Formula, Symmetry, Method, Calculated smallest direct gap [eV]
CoPS, P213, PBEsol, 1.419